DFT results

Formula; System; Theory; Remark; Thermodynamic transition level ε(+2/+1) relative to the valence band maximum at a hydrostatic volumetric strain of -1.5% [eV]; Thermodynamic transition level ε(+2/+1) relative to the valence band maximum at a hydrostatic volumetric strain of +1.5% [eV]; (+2/+1) charge transition level above the VBM at -2% biaxial strain in the (001) plane [eV]; (+2/+1) charge transition level above the VBM at +2% biaxial strain in the (001) plane [eV]; (+2/+1) charge transition level above the VBM at -1% strain under uniaxial stress along [100], most favorable defect orientation [eV]; (+2/+1) charge transition level above the VBM at +1% strain under uniaxial stress along [100], most favorable defect orientation [eV]
4H-silicon carbide; oxygen–carbon complex (OC–CSi), ground-state structure at each charge state q; HSE; not checked against measurements; 1.329; 1.302; 1.273; 1.196; 1.243; 1.268